DFT results

## Ag1 O4 Pt1 Rh1 in P2/m
r²SCAN results
E_f: -0.62 eV/atom

## BaGa2Sb2 in Pnma
HSE06+D3 results
E_f: -0.56 eV/atom

## Rh1 Si1 Zr1 in P-62m
PBEsol results
E_f: -1.12 eV/atom

## Cs1 Mn1 O2 in Pbca
r2SCAN+U results
E_f: -1.80 eV/atom